DFT results

MgInZrN3 (Imm2); r²SCAN; cell volume per atom 11.8 Å^3/atom